Relaxed structures from a DFT study of Na on Al's site in Al2O3 (R-3c)

They can include metastable forms and reference structures, such as a clean host or a free molecule. Learned potentials proposed many of the starting structures, and made any amorphous part.

A periodic cell (Al75NaO114, charge +1, net moment 3 μB), relaxed in HSE06:
190
Lattice="4.7596 10.9917 -4.3321 7.1393 -9.6178 -4.3321 -11.8989 -1.374 -4.3321" pbc="T T T"
Al -0.011 -0.03 -11.105
Al -0.011 -2.759 -10.592
Al -2.399 1.366 -10.597
Al 2.383 1.369 -10.599
O -3.111 -5.399 -9.759
O -0.918 -4.152 -9.78
O -3.113 -2.888 -9.786
O 1.647 -2.863 -9.754
O -0.724 -1.258 -9.768
O 4.038 -1.26 -9.751
O -3.292 -0.007 -9.754
O 1.476 -0.014 -9.77
O 6.223 0 -9.764
O 4.033 1.261 -9.751
O -0.747 1.253 -9.72
O 1.647 2.837 -9.746
O -3.106 2.863 -9.749
O -0.918 4.117 -9.75
O -3.093 5.393 -9.749
Al -4.759 -5.498 -8.926
Al -0.002 -5.508 -8.916
Al -2.412 -1.434 -8.889
Al 2.401 -1.394 -8.923
Al 7.135 -1.377 -8.909
Al -4.758 2.748 -8.902
Al 4.763 2.744 -8.902
Al -0.002 2.757 -8.887
Al -2.408 6.866 -8.871
Al -2.372 -4.139 -8.452
Al 0.105 0 -8.492
Al -4.759 -8.253 -8.424
Al 2.383 -4.132 -8.431
Al -4.759 0.001 -8.435
Al 4.765 0.004 -8.426
Al 9.514 -0.007 -8.424
Al -2.381 4.118 -8.421
Al 2.378 4.08 -8.424
Al -4.762 8.246 -8.421
O -1.615 0.053 -7.751
O -1.596 -2.662 -7.691
O -3.888 -1.393 -7.694
O -3.848 -9.628 -7.573
O -6.406 -8.367 -7.575
O -1.652 -8.365 -7.582
O -4.026 -6.77 -7.586
O 0.723 -6.759 -7.576
O -6.217 -5.502 -7.586
O -1.458 -5.504 -7.582
O 3.301 -5.489 -7.569
O 0.738 -4.253 -7.59
O -4.031 -4.246 -7.61
O 5.486 -4.236 -7.577
O -6.429 -2.644 -7.597
O 3.101 -2.636 -7.585
O 7.863 -2.641 -7.594
O 0.926 -1.371 -7.602
O 5.677 -1.378 -7.595
O 10.441 -1.38 -7.596
O -6.411 -0.112 -7.584
O 3.109 -0.108 -7.589
O 7.865 -0.116 -7.595
O -4.036 1.505 -7.588
O 0.751 1.483 -7.592
O 5.489 1.488 -7.59
O 10.245 1.482 -7.593
O 3.311 2.743 -7.579
O 8.062 2.739 -7.583
O -6.219 2.752 -7.581
O -1.459 2.753 -7.568
O -4.035 4.025 -7.593
O 0.729 4 -7.575
O 5.489 4.01 -7.576
O -6.413 5.606 -7.592
O -1.652 5.612 -7.585
O 3.105 5.588 -7.574
O -3.839 6.874 -7.577
O -6.411 8.122 -7.595
O -1.664 8.127 -7.58
O -4.027 9.727 -7.582
O 0.91 6.849 -7.531
Al -0.022 -2.787 -6.836
Al 9.515 -2.756 -6.755
Al -4.767 -2.709 -6.842
Al -7.132 -6.879 -6.737
Al -2.372 -6.885 -6.743
Al 2.371 -6.857 -6.728
Al 4.757 -2.745 -6.746
Al -7.134 1.376 -6.737
Al -2.435 1.432 -6.666
Al 2.392 1.385 -6.733
Al 7.135 1.362 -6.744
Al -4.766 5.497 -6.743
Al -0.01 5.477 -6.72
Al 4.76 5.479 -6.724
Al -2.382 9.63 -6.735
Al 2.378 -9.598 -6.26
Al -4.736 -5.531 -6.296
Al -0.01 -5.504 -6.261
Al 4.754 -5.5 -6.255
Al -7.129 -1.367 -6.258
Al 7.134 -1.378 -6.27
Al 2.394 -1.339 -6.285
Al -9.52 2.74 -6.257
Al 0.005 2.741 -6.255
Al 4.772 2.747 -6.255
Al -4.77 2.764 -6.256
Al -2.381 6.866 -6.24
Al 2.354 6.855 -6.229
Al 7.147 6.865 -6.239
Na -2.395 -1.447 -6.043
O -5.457 -4.034 -5.454
O 1.437 -2.712 -5.451
O 6.389 0.112 -5.456
O 4.036 -9.731 -5.427
O 1.646 -8.124 -5.404
O 6.41 -8.143 -5.421
O -0.924 -6.878 -5.412
O 3.834 -6.862 -5.4
O -3.109 -5.659 -5.411
O 1.64 -5.594 -5.408
O 6.404 -5.615 -5.413
O -0.753 -3.999 -5.424
O 4.013 -4.008 -5.415
O -3.535 -3.053 -5.37
O -8.044 -2.756 -5.416
O 6.206 -2.753 -5.426
O -10.235 -1.489 -5.401
O -5.47 -1.494 -5.425
O -0.392 -1.516 -5.379
O 4.023 -1.487 -5.425
O -7.865 0.108 -5.414
O 1.682 0.129 -5.408
O -3.172 0.313 -5.372
O -10.445 1.366 -5.411
O -5.703 1.396 -5.414
O -0.906 1.356 -5.43
O 3.848 1.38 -5.414
O -7.877 2.631 -5.413
O 1.657 2.636 -5.413
O 6.418 2.636 -5.419
O -3.112 2.722 -5.419
O -5.491 4.24 -5.418
O -0.724 4.231 -5.41
O 4.034 4.232 -5.415
O -3.306 5.51 -5.409
O 1.455 5.483 -5.401
O 6.215 5.497 -5.415
O -0.735 6.752 -5.411
O 4.025 6.763 -5.437
O 6.421 8.349 -5.411
O 1.65 8.357 -5.424
O 3.835 9.606 -5.426
Al 4.758 -8.246 -4.578
Al -9.511 0 -4.575
Al -4.763 0.029 -4.594
Al 4.764 -0.002 -4.583
Al -2.375 4.144 -4.565
Al 2.383 4.119 -4.567
Al 4.761 8.235 -4.573
Al -2.37 -4.231 -4.526
Al 2.393 -4.152 -4.54
Al 0.068 0.074 -4.515
Al 2.379 -6.882 -4.083
Al 4.754 -2.755 -4.104
Al -7.14 1.375 -4.093
Al -2.411 1.385 -4.073
Al 2.416 1.385 -4.086
Al 0.003 5.489 -4.083
Al 4.759 5.491 -4.086
Al 0.006 -2.778 -4.022
Al -4.79 -2.731 -4.011
O 3.1 -2.869 -3.258
O -1.685 -2.845 -3.313
O -4.008 -1.258 -3.276
O -6.212 -0.003 -3.255
O -1.437 -0.02 -3.283
O 3.105 5.379 -3.262
O 3.108 -5.39 -3.239
O 0.924 -4.134 -3.248
O 0.749 -1.27 -3.205
O 3.309 -0.001 -3.245
O -4.045 1.281 -3.204
O 0.753 1.267 -3.236
O -1.65 2.854 -3.246
O 3.116 2.863 -3.246
O 0.921 4.113 -3.244
Al -2.378 -1.366 -2.402
Al 2.401 -1.376 -2.397
Al -0.002 2.748 -2.4
Al 0.015 -0.014 -1.901

A periodic cell (Al75NaO114, net moment 2 μB), relaxed in HSE06:
190
Lattice="4.7596 10.9917 -4.3321 7.1393 -9.6178 -4.3321 -11.8989 -1.374 -4.3321" pbc="T T T"
Al 0.001 0.004 -11.068
Al 0.004 -2.746 -10.585
Al -2.382 1.368 -10.588
Al 2.377 1.371 -10.585
O -3.107 -5.382 -9.755
O -0.922 -4.123 -9.764
O -3.107 -2.86 -9.754
O 1.658 -2.859 -9.763
O -0.729 -1.259 -9.764
O 4.034 -1.26 -9.755
O -3.306 -0.001 -9.756
O 1.456 0 -9.752
O -0.73 1.267 -9.755
O -3.105 2.866 -9.751
O 6.211 0.002 -9.744
O 4.027 1.259 -9.744
O 1.649 2.856 -9.743
O -0.918 4.122 -9.74
O -3.087 5.381 -9.737
Al -4.753 -5.495 -8.91
Al 0.002 -5.488 -8.911
Al -2.373 -1.377 -8.907
Al 2.375 -1.375 -8.904
Al 7.126 -1.37 -8.888
Al -4.747 2.731 -8.888
Al 0.004 2.739 -8.9
Al 4.742 2.737 -8.904
Al -2.368 6.887 -8.897
Al -4.759 -8.246 -8.427
Al -2.367 -4.117 -8.42
Al 2.368 -4.11 -8.419
Al -4.757 -0.003 -8.423
Al 0 -0.013 -8.415
Al 4.755 -0.005 -8.423
Al 9.509 -0.008 -8.402
Al -2.369 4.12 -8.403
Al 2.383 4.116 -8.425
Al -4.756 8.266 -8.426
O -3.84 -9.609 -7.571
O -1.652 -8.359 -7.581
O -6.422 -8.347 -7.582
O -4.042 -6.759 -7.581
O 0.728 -6.765 -7.591
O -6.229 -5.5 -7.575
O -1.472 -5.529 -7.621
O 3.303 -5.486 -7.587
O -4.032 -4.24 -7.585
O 0.72 -4.242 -7.604
O 5.492 -4.232 -7.584
O -6.406 -2.638 -7.578
O -1.654 -2.631 -7.602
O 3.142 -2.63 -7.621
O 7.867 -2.638 -7.575
O -3.842 -1.371 -7.591
O 0.932 -1.376 -7.599
O 5.687 -1.376 -7.583
O 10.447 -1.38 -7.592
O -6.401 -0.107 -7.577
O -1.67 -0.09 -7.622
O 3.114 -0.109 -7.585
O 7.864 -0.11 -7.569
O -4.026 1.49 -7.585
O 0.726 1.488 -7.582
O 5.488 1.472 -7.578
O 10.246 1.486 -7.589
O -6.209 2.74 -7.567
O 3.299 2.742 -7.576
O -1.451 2.752 -7.576
O 8.057 2.75 -7.585
O -4.019 4.013 -7.576
O 0.734 4.021 -7.577
O 5.486 3.968 -7.575
O -6.405 5.614 -7.588
O -1.633 5.615 -7.579
O 3.124 5.613 -7.578
O -3.832 6.872 -7.594
O 0.935 6.903 -7.608
O -6.414 8.134 -7.591
O -1.643 8.137 -7.585
O -4.025 9.734 -7.569
Al 2.378 -6.859 -6.758
Al -4.752 -2.744 -6.754
Al -7.109 -6.876 -6.706
Al -2.384 -6.878 -6.748
Al 4.762 -2.745 -6.744
Al 9.52 -2.748 -6.733
Al -7.138 1.371 -6.735
Al -2.374 1.37 -6.738
Al 2.375 1.364 -6.733
Al 7.141 1.373 -6.734
Al 4.744 5.392 -6.69
Al -4.752 5.5 -6.733
Al -0.011 5.467 -6.706
Al -2.383 9.619 -6.735
Al -0.002 -2.746 -6.635
Al 2.347 -9.604 -6.261
Al -4.763 -5.495 -6.265
Al -0.008 -5.504 -6.287
Al 4.764 -5.502 -6.266
Al -7.136 -1.366 -6.259
Al -2.37 -1.362 -6.278
Al 2.381 -1.378 -6.272
Al 4.763 2.708 -6.254
Al -2.378 6.876 -6.254
Al 7.14 -1.373 -6.247
Al -9.515 2.748 -6.248
Al -4.755 2.749 -6.249
Al 0.002 2.728 -6.243
Al 2.371 6.841 -6.186
Al 7.178 6.888 -6.177
O -0.783 -4.083 -5.511
O 1.538 -2.775 -5.52
O -0.76 -1.424 -5.505
O 4.066 6.776 -5.475
O 4.003 -9.72 -5.402
O 1.636 -8.133 -5.416
O 6.408 -8.128 -5.409
O -0.929 -6.883 -5.419
O 3.833 -6.87 -5.416
O -3.124 -5.627 -5.421
O 1.654 -5.618 -5.436
O 6.411 -5.604 -5.417
O -5.485 -4.009 -5.414
O 4.058 -4.017 -5.422
O -8.059 -2.747 -5.418
O -3.313 -2.746 -5.437
O 6.222 -2.748 -5.411
O -10.231 -1.465 -5.369
O -5.489 -1.476 -5.416
O 4.042 -1.487 -5.418
O -7.864 0.118 -5.411
O -3.121 0.12 -5.426
O 1.661 0.121 -5.424
O 6.408 0.111 -5.412
O -10.44 1.387 -5.401
O -5.681 1.379 -5.413
O -0.923 1.369 -5.41
O 3.838 1.37 -5.411
O -7.863 2.638 -5.425
O -3.105 2.64 -5.416
O 1.657 2.644 -5.419
O 6.413 2.631 -5.411
O -5.484 4.236 -5.424
O -0.724 4.23 -5.409
O 4.038 4.218 -5.403
O -3.294 5.496 -5.427
O 1.457 5.486 -5.41
O 6.233 5.48 -5.365
O -0.718 6.755 -5.42
O 1.633 8.352 -5.369
O 6.398 8.358 -5.431
O 3.819 9.604 -5.449
Al -2.355 -4.151 -4.674
Al 2.394 -4.082 -4.669
Al 4.759 -8.24 -4.571
Al 0.004 -0.073 -4.577
Al -9.515 0.013 -4.561
Al -4.758 0.019 -4.577
Al 4.758 0.001 -4.57
Al -2.385 4.125 -4.574
Al 2.383 4.105 -4.554
Al 4.761 8.261 -4.568
Al 2.355 -6.898 -4.125
Al -4.764 -2.71 -4.122
Al 4.759 -2.743 -4.09
Al -7.143 1.378 -4.095
Al -2.366 1.372 -4.099
Al 2.358 1.368 -4.084
Al -0.002 5.498 -4.071
Al 4.788 5.489 -4.06
Na -0.008 -2.801 -3.906
O 3.077 -5.402 -3.276
O 3.12 5.395 -3.268
O 1.146 -4.411 -3.198
O -1.999 -2.899 -3.206
O 3.103 -2.869 -3.247
O -4.059 -1.239 -3.242
O 0.806 -1.07 -3.195
O -6.227 0.008 -3.246
O -1.477 -0.005 -3.244
O 3.329 0.019 -3.245
O -4.031 1.271 -3.25
O 0.721 1.339 -3.249
O -1.657 2.869 -3.247
O 3.11 2.864 -3.248
O 0.931 4.14 -3.243
Al -2.439 -1.293 -2.355
Al 2.384 -1.344 -2.424
Al -0.001 2.767 -2.407
Al 0.035 0.026 -1.942

A periodic cell (Al75NaO114, charge -1, net moment 1 μB), relaxed in HSE06:
190
Lattice="4.7596 10.9917 -4.3321 7.1393 -9.6178 -4.3321 -11.8989 -1.374 -4.3321" pbc="T T T"
Al -0.004 -0.002 -10.963
Al -0.014 -2.751 -10.615
Al -2.371 1.376 -10.601
Al 2.383 1.372 -10.609
O 1.551 -0.031 -9.862
O -0.746 1.338 -9.859
O -0.923 -4.14 -9.759
O 1.655 -2.874 -9.769
O -0.779 -1.332 -9.848
O 4.059 -1.27 -9.756
O -3.322 0.002 -9.759
O 4.041 1.261 -9.75
O -3.12 2.864 -9.757
O 1.664 2.872 -9.759
O -3.112 -5.387 -9.748
O -3.106 -2.863 -9.744
O 6.221 0.001 -9.743
O -0.925 4.121 -9.745
O -3.109 5.386 -9.748
Al 2.397 -1.339 -9.001
Al -4.756 -5.506 -8.899
Al -0.016 -5.506 -8.908
Al 7.144 -1.37 -8.902
Al -2.327 -1.338 -8.912
Al -4.76 2.742 -8.905
Al 0.003 2.678 -8.908
Al 4.757 2.749 -8.901
Al -2.384 6.871 -8.908
Al 2.355 -4.151 -8.456
Al -4.762 -8.261 -8.416
Al -2.385 -4.114 -8.431
Al -4.745 -0.017 -8.416
Al 4.76 0.006 -8.422
Al 9.528 0.005 -8.417
Al -2.366 4.113 -8.428
Al 2.357 4.121 -8.418
Al -4.772 8.253 -8.42
Na 0.033 -0.034 -8.254
O -3.824 -9.623 -7.605
O -1.645 -8.352 -7.587
O -6.434 -8.334 -7.627
O -4.036 -6.765 -7.584
O 0.728 -6.772 -7.579
O -6.219 -5.499 -7.58
O -1.463 -5.503 -7.583
O 3.296 -5.495 -7.586
O 0.724 -4.273 -7.574
O -4.035 -4.249 -7.58
O 5.477 -4.224 -7.583
O -1.636 -2.655 -7.579
O 3.08 -2.655 -7.609
O -6.429 -2.643 -7.575
O 7.858 -2.635 -7.577
O -3.908 -1.428 -7.586
O 5.67 -1.378 -7.577
O 10.429 -1.407 -7.627
O -6.415 -0.115 -7.581
O 3.101 -0.12 -7.582
O 7.865 -0.116 -7.582
O -4.059 1.496 -7.577
O 5.491 1.485 -7.579
O 10.242 1.491 -7.603
O -1.465 2.748 -7.583
O 8.054 2.749 -7.587
O -6.226 2.752 -7.579
O 3.331 2.771 -7.577
O -4.03 4.013 -7.584
O 5.498 4.016 -7.579
O 0.724 4.097 -7.583
O -6.41 5.599 -7.592
O -1.659 5.615 -7.579
O 3.108 5.613 -7.581
O -3.838 6.875 -7.586
O 0.926 6.891 -7.578
O -6.418 8.122 -7.607
O -1.647 8.13 -7.584
O -3.994 9.734 -7.625
O 1.14 -1.667 -7.533
O -1.874 -0.148 -7.533
O 0.821 1.697 -7.529
Al -2.386 1.366 -6.755
Al 2.385 1.407 -6.754
Al -4.763 5.497 -6.757
Al -7.135 -6.879 -6.736
Al -2.386 -6.877 -6.736
Al 2.382 -6.873 -6.737
Al -4.776 -2.769 -6.739
Al -0.038 -2.841 -6.685
Al 4.791 -2.75 -6.709
Al 9.516 -2.746 -6.74
Al -7.139 1.374 -6.738
Al 7.143 1.377 -6.733
Al 0 5.519 -6.741
Al 4.757 5.493 -6.737
Al -2.374 9.618 -6.746
Al 2.381 -9.616 -6.252
Al 0.001 -5.533 -6.258
Al 4.757 -5.502 -6.261
Al -7.143 -1.373 -6.253
Al -2.423 -1.355 -6.277
Al -9.522 2.747 -6.255
Al -4.763 2.743 -6.264
Al 0.029 2.771 -6.273
Al 4.764 2.753 -6.256
Al -2.374 6.863 -6.269
Al 2.383 6.875 -6.255
Al -4.759 -5.511 -6.248
Al 2.413 -1.36 -6.18
Al 7.153 -1.367 -6.246
Al 7.14 6.866 -6.249
O -0.706 -1.493 -5.453
O 4.029 -9.728 -5.421
O 1.648 -8.133 -5.412
O 6.408 -8.129 -5.431
O -0.92 -6.874 -5.413
O 3.832 -6.871 -5.424
O -3.103 -5.599 -5.423
O 1.652 -5.614 -5.413
O 6.408 -5.603 -5.426
O -5.49 -4.015 -5.416
O -0.723 -4.036 -5.402
O 4.031 -4.007 -5.42
O -8.064 -2.751 -5.424
O 1.473 -2.766 -5.367
O -3.304 -2.749 -5.413
O 6.22 -2.748 -5.408
O -10.246 -1.487 -5.431
O -5.502 -1.49 -5.402
O 4.045 -1.491 -5.409
O -7.871 0.114 -5.423
O -3.137 0.113 -5.369
O 1.634 0.112 -5.435
O 6.398 0.109 -5.422
O -10.444 1.375 -5.422
O -5.69 1.374 -5.413
O -0.927 1.377 -5.424
O 3.834 1.372 -5.418
O -7.873 2.632 -5.413
O -3.117 2.638 -5.416
O 6.403 2.635 -5.413
O 1.668 2.66 -5.366
O -5.497 4.225 -5.418
O -0.728 4.244 -5.409
O 4.034 4.238 -5.412
O -3.304 5.494 -5.417
O 1.46 5.514 -5.401
O 6.218 5.493 -5.413
O -0.728 6.764 -5.416
O 4.036 6.758 -5.425
O 1.649 8.36 -5.421
O 6.411 8.354 -5.424
O 3.835 9.618 -5.432
Al 4.764 -8.247 -4.572
Al -2.385 -4.122 -4.567
Al 2.385 -4.139 -4.556
Al -9.526 -0.003 -4.575
Al -4.771 0 -4.561
Al -0.014 0.007 -4.584
Al 4.765 0.012 -4.562
Al -2.38 4.116 -4.58
Al 2.383 4.138 -4.561
Al 4.759 8.251 -4.578
Al 2.382 -6.876 -4.091
Al 4.762 -2.756 -4.072
Al -4.759 -2.741 -4.094
Al 0.015 -2.748 -4.07
Al -7.144 1.368 -4.095
Al -2.39 1.37 -4.104
Al 2.375 1.395 -4.093
Al -0.001 5.498 -4.095
Al 4.76 5.497 -4.094
O 3.109 -5.382 -3.252
O -1.644 -2.852 -3.258
O 0.731 -1.257 -3.254
O -1.457 -0.003 -3.26
O 3.294 0.002 -3.263
O 0.725 1.263 -3.255
O -1.656 2.863 -3.255
O 0.924 -4.129 -3.237
O 3.112 -2.863 -3.245
O -4.038 -1.263 -3.239
O -6.215 0.002 -3.248
O -4.036 1.267 -3.239
O 3.113 2.865 -3.238
O 0.918 4.132 -3.241
O 3.107 5.383 -3.249
Al -2.383 -1.371 -2.406
Al 2.381 -1.373 -2.403
Al -0.003 2.75 -2.407
Al -0.001 0.003 -1.93

A periodic cell (Al75NaO114, charge -2), relaxed in HSE06:
190
Lattice="4.7596 10.9917 -4.3321 7.1393 -9.6178 -4.3321 -11.8989 -1.374 -4.3321" pbc="T T T"
Al 0.001 -0.002 -10.956
Al -0.005 -2.747 -10.603
Al -2.373 1.375 -10.603
Al 2.381 1.365 -10.603
O -0.795 -1.327 -9.866
O 1.547 -0.029 -9.866
O -0.748 1.35 -9.866
O -0.92 -4.138 -9.757
O 1.66 -2.884 -9.76
O -3.324 0.002 -9.76
O 4.043 1.268 -9.757
O -3.12 2.863 -9.757
O 1.667 2.875 -9.76
O -3.108 -5.389 -9.746
O -3.109 -2.866 -9.746
O 4.036 -1.263 -9.746
O 6.221 -0.001 -9.746
O -0.924 4.123 -9.746
O -3.11 5.384 -9.746
Al -4.755 -5.505 -8.899
Al 0.006 -5.496 -8.903
Al 7.145 -1.37 -8.899
Al -2.327 -1.341 -8.908
Al 2.324 -1.35 -8.908
Al -4.759 2.741 -8.903
Al 0.006 2.683 -8.908
Al 4.757 2.749 -8.903
Al -2.387 6.868 -8.899
Al -4.759 -8.261 -8.417
Al -2.379 -4.112 -8.426
Al 2.392 -4.107 -8.417
Al -4.749 -0.021 -8.417
Al 4.75 -0.009 -8.426
Al 9.533 0.004 -8.417
Al -2.368 4.114 -8.426
Al 2.36 4.121 -8.417
Al -4.771 8.25 -8.417
Na 0.001 -0.002 -8.263
O -3.823 -9.621 -7.607
O -1.644 -8.352 -7.587
O -6.434 -8.331 -7.63
O -4.032 -6.766 -7.583
O 0.731 -6.772 -7.579
O -6.216 -5.498 -7.579
O -1.459 -5.501 -7.585
O 3.309 -5.502 -7.582
O 0.735 -4.271 -7.576
O -4.034 -4.25 -7.579
O 5.508 -4.249 -7.577
O 3.197 -2.682 -7.586
O -6.43 -2.648 -7.577
O -1.648 -2.649 -7.583
O 7.869 -2.639 -7.579
O -3.917 -1.431 -7.586
O 5.697 -1.373 -7.579
O 10.432 -1.411 -7.63
O -6.416 -0.118 -7.582
O 3.117 -0.107 -7.583
O 7.875 -0.113 -7.583
O -4.063 1.496 -7.576
O 5.493 1.483 -7.585
O 10.243 1.495 -7.607
O -1.466 2.749 -7.583
O 8.054 2.748 -7.587
O -6.227 2.75 -7.579
O 3.331 2.768 -7.576
O -4.031 4.011 -7.585
O 5.499 4.015 -7.579
O 0.723 4.105 -7.586
O -6.407 5.597 -7.587
O -1.66 5.616 -7.579
O 3.11 5.612 -7.582
O -3.84 6.872 -7.583
O 0.925 6.89 -7.577
O -6.417 8.119 -7.607
O -1.65 8.129 -7.579
O -3.994 9.735 -7.63
O 1.072 -1.572 -7.532
O -1.894 -0.145 -7.532
O 0.825 1.711 -7.532
Al 0.011 -2.757 -6.751
Al -2.389 1.366 -6.751
Al 2.381 1.384 -6.751
Al -7.135 -6.876 -6.737
Al -2.378 -6.874 -6.735
Al 2.382 -6.871 -6.738
Al -4.78 -2.77 -6.74
Al 4.788 -2.759 -6.74
Al 9.521 -2.745 -6.737
Al -7.138 1.37 -6.738
Al 7.142 1.374 -6.735
Al -4.761 5.494 -6.735
Al -0.005 5.522 -6.74
Al 4.759 5.494 -6.738
Al -2.384 9.614 -6.737
Al 2.379 -9.618 -6.253
Al 0.003 -5.5 -6.26
Al 4.765 -5.504 -6.259
Al -7.146 -1.377 -6.259
Al -2.416 -1.36 -6.273
Al 2.385 -1.417 -6.273
Al -9.515 2.746 -6.253
Al -4.761 2.745 -6.26
Al 4.762 2.748 -6.26
Al 0.034 2.77 -6.273
Al 2.384 6.874 -6.259
Al 7.139 6.865 -6.253
Al -4.758 -5.51 -6.25
Al 7.15 -1.37 -6.25
Al -2.389 6.873 -6.25
O 4.03 -9.73 -5.422
O 1.65 -8.134 -5.412
O 6.413 -8.133 -5.431
O -0.915 -6.864 -5.414
O 3.835 -6.876 -5.423
O -3.102 -5.597 -5.424
O 1.656 -5.616 -5.413
O 6.417 -5.61 -5.422
O -5.493 -4.017 -5.413
O -0.725 -4.017 -5.415
O 4.045 -4.027 -5.4
O -8.064 -2.755 -5.422
O 1.474 -2.779 -5.364
O 6.224 -2.753 -5.413
O -3.311 -2.749 -5.412
O -10.246 -1.49 -5.431
O -5.506 -1.492 -5.4
O -0.728 -1.491 -5.426
O 4.036 -1.497 -5.412
O -7.869 0.114 -5.423
O -3.14 0.111 -5.364
O 1.655 0.111 -5.426
O 6.397 0.108 -5.424
O -10.437 1.373 -5.422
O -5.688 1.372 -5.413
O -0.924 1.374 -5.426
O 3.841 1.376 -5.415
O -7.866 2.636 -5.412
O -3.112 2.634 -5.415
O 6.402 2.635 -5.414
O 1.669 2.661 -5.364
O -5.484 4.222 -5.414
O -0.722 4.24 -5.412
O 4.036 4.238 -5.413
O -3.292 5.482 -5.424
O 1.465 5.512 -5.4
O 6.219 5.492 -5.412
O -0.729 6.763 -5.413
O 4.037 6.755 -5.423
O 1.65 8.358 -5.422
O 6.411 8.35 -5.422
O 3.836 9.616 -5.431
Al 4.767 -8.249 -4.573
Al -2.377 -4.117 -4.576
Al 2.388 -4.136 -4.56
Al -9.524 -0.006 -4.573
Al -4.773 -0.002 -4.56
Al 0.001 -0.002 -4.601
Al 4.753 -0.004 -4.576
Al -2.373 4.114 -4.576
Al 2.388 4.132 -4.56
Al 4.76 8.249 -4.573
Al 2.383 -6.876 -4.093
Al 0.012 -2.751 -4.102
Al 4.756 -2.756 -4.093
Al -4.761 -2.743 -4.093
Al -7.142 1.372 -4.093
Al -2.385 1.363 -4.102
Al 2.376 1.382 -4.102
Al 0.008 5.493 -4.093
Al 4.763 5.497 -4.093
O -1.645 -2.858 -3.254
O 0.731 -1.263 -3.253
O -1.456 -0.003 -3.253
O 3.297 0 -3.254
O 0.729 1.26 -3.253
O -1.649 2.851 -3.254
O 3.108 -5.387 -3.247
O 0.922 -4.131 -3.238
O 3.114 -2.869 -3.239
O -4.038 -1.265 -3.239
O -6.216 0 -3.247
O -4.035 1.265 -3.238
O 3.117 2.86 -3.238
O 0.927 4.127 -3.239
O 3.112 5.381 -3.247
Al -2.379 -1.374 -2.408
Al 2.379 -1.378 -2.408
Al 0.004 2.745 -2.408
Al 0.001 -0.002 -1.938
